Within PBEsol on HSE06 geometries, the (Al<sub>Ti</sub> + F<sub>O</sub>) complex in anatase TiO<sub>2</sub> (space group I4<sub>1</sub>/amd) (charge +1, spin 1/2, about C1 symmetry, nucleus: O with 1 Al at 1.94 Å and 2 Ti at 2.07 to 2.28 Å, with the most spin) (remark: a lower, rearranged state exists) is found to have an isotropic ¹⁷O hyperfine coupling a of -26.8 MHz, an axial ¹⁷O hyperfine coupling b (A∥ = a + 2b) of -99.5 MHz, a quadrupole coupling eQVzz/h of ¹⁷O of -10.4 MHz and a net spin on the atom (in its Voronoi cell) of 0.686 electrons.